At the r2SCAN level, BiKNa11Nb3O16 (C2) shows a net magnetic moment μ of 0.0 Bohr magnetons per atom.
According to r2SCAN, Hf9Pd4Pt (P4/mmm) has a net magnetic moment μ of 0.0 Bohr magnetons per atom.
At the r2SCAN level, Bi6O4Sr13 (Cm) shows a net magnetic moment μ of 0.0 Bohr magnetons per atom.
At the r2SCAN level, CLa2Os (P4/mbm) shows a net magnetic moment μ of 0.0 Bohr magnetons per atom.
According to r2SCAN, Cu3Rb3S7W2 (P21) has a net magnetic moment μ of 0.0 Bohr magnetons per atom.
At the r2SCAN level, Al10Cu3Fe14Si (Pmm2) shows a net magnetic moment μ of 0.0 Bohr magnetons per atom.
According to HSE06, C7Y4 (P21/c) has a net magnetic moment μ of 0.0 Bohr magnetons per atom.
At the r2SCAN+rVV10 level, NaLi2Ti8Ga7Al2 (P4/nmm) shows a net magnetic moment μ of 0.0 Bohr magnetons per atom.